Calculations on tetragonal Al<sub>2</sub>Fe<sub>3</sub>Ti (P4/mmm, #123) ((001)-plane biaxial strain: -1.2%) with MN15-L (remark: doubtful) yield a magnetization M of 0.79 μB per atom.
Calculations on SrCaCo8Sn4 (I422) with r2SCAN meta-GGA yield a magnetization M of 0.98 μB per atom.
With MS-PBEl, we obtain for rhombohedral Cr<sub>2</sub>O<sub>6</sub>ScV (R3, #146) (remark: not the ground state) a magnetization M of 0.80 μB per atom.
With HSE06 hybrid DFT, we obtain for orthorhombic Bi<sub>2</sub>CoFeO<sub>8</sub> (Cmmm, #65) ((100)-plane biaxial strain: +0.75%) a magnetization M of 0.40 μB per atom.
Calculations on tetragonal AlCrO<sub>6</sub>Y<sub>2</sub> (P4/mmm, #123) with AM05 (remark: not the ground state) yield a magnetization M of 0.30 μB per atom.
Calculations on triclinic AlCa<sub>2</sub>CrF<sub>10</sub> (P-1, #2) (at p = 6 GPa) with AM05 yield a magnetization M of 0.21 μB per atom.
Calculations on monoclinic Al<sub>4</sub>CoTa<sub>2</sub> (Cm, #8) with r²SCAN+rVV10 yield a magnetization M of 0.22 μB per atom.
Calculations on tetragonal FeMoP<sub>2</sub>Sr (I-4m2, #119) with DFT-LDA (remark: doubtful: it relaxed to a cell whose proportions differ from the given one's by over 8%) yield a magnetization M of 0.32 μB per atom.
Calculations on LaMnTiSn2 (I-4m2) with AM05 (remark: doubtful) yield a magnetization M of 0.39 μB per atom.
With PBEsol+SOC, we obtain for cubic Fe<sub>2</sub>MnNi (Fm-3m, #225) a magnetization M of 2.04 μB per atom.
Calculations on orthorhombic Ga<sub>2</sub>Ni<sub>3</sub>Pd<sub>3</sub> (Pmmm, #47) with DFT (PBEsol) yield a magnetization M of 0.17 μB per atom.
Calculations on D019 Mn<sub>3</sub>Sn with r2SCAN meta-GGA yield a magnetization M of 2.80 μB per atom.
Calculations on cubic FeLuZn<sub>4</sub> (F-43m, #216) with r2SCAN meta-GGA yield a magnetization M of 0.19 μB per atom.
With HSE12s, we obtain for Sr2CaRuO6 (I4/m) (-2.4% biaxial strain in the (001) plane) a magnetization M of 0.20 μB per atom.
Calculations on W3ReS7Te (P3m1) with HSE06+D3(BJ) yield a magnetization M of 0.06 μB per atom.
With DFT-LDA, we obtain for tetragonal BaBiMn<sub>2</sub>P (I4mm, #107) (remark: not the ground state) a magnetization M of 0.68 μB per atom.
Calculations on MgTiFe4 (F-43m) with DFT (PBEsol) (remark: doubtful) yield a magnetization M of 0.89 μB per atom.
Calculations on trigonal CaO<sub>6</sub>Rh<sub>2</sub> (P-31m, #162) (with the lattice vectors of SrRh<sub>2</sub>O<sub>6</sub>) with TM yield a magnetization M of 0.44 μB per atom.
With r2SCAN meta-GGA, we obtain for HgCr2O4 (I41/amd) (-2% biaxial strain in the (100) plane) a magnetization M of 0.00 μB per atom.
With TM, we obtain for rhombohedral CdF<sub>6</sub>Ir (R-3, #148) a magnetization M of 0.12 μB per atom.
Calculations on Na3Mn2BiO6 (C2/m) (at 15 GPa) with PBE0-1/3 yield a magnetization M of 0.00 μB per atom.
With r2SCAN meta-GGA, we obtain for Cs2NaVClF5 (I4mm) a magnetization M of 0.20 μB per atom.
Calculations on Fe2TeSe6 (P42/mnm) with r2SCAN meta-GGA yield a magnetization M of 0.70 μB per atom.
With LDA (VWN), we obtain for FeB (Pnma) (spins ferromagnetic) a magnetization M of 0.54 μB per atom. Measurements on FeB (Pnma) find a saturation moment per atom of 0.56 μB (extrapolated to 0 K).
Calculations on tetragonal MnSb<sub>2</sub>Tb (P4/nmm, #129) ((001)-plane biaxial strain: +2.4%) with HISS yield a magnetization M of 1.61 μB per atom.
With PBEsol+SOC, we obtain for tetragonal CuMnZn<sub>6</sub> (P4/mmm, #123) (ε<sub>biax</sub> = +3% in the (001) plane, all other strains zero) a magnetization M of 0.40 μB per atom.
Calculations on orthorhombic Ga<sub>2</sub>MnO<sub>8</sub>Sb (Cmmm, #65) (at p = 20 GPa) with r²SCAN+rVV10 yield a magnetization M of 0.17 μB per atom.
Calculations on orthorhombic FeLiMgO<sub>3</sub> (Imm2, #44) with HSE06 hybrid DFT yield a magnetization M of 0.00 μB per atom.
With PBEsol+SOC, we obtain for orthorhombic CoHf<sub>4</sub>Ru<sub>3</sub> (Pmmm, #47) ((001)-plane biaxial strain: +1%) a magnetization M of 0.07 μB per atom.
Calculations on CoVO3F (Cmc21) with r2SCAN meta-GGA yield a magnetization M of 0.00 μB per atom.
With LAK, we obtain for wolframite-type nickel tungstate (ε<sub>biax</sub> = +2% in the (010) plane, all other strains zero) a magnetization M of 0.33 μB per atom.
Calculations on BaNiO2 (P3121) with PBEsol+SOC yield a magnetization M of 0.50 μB per atom.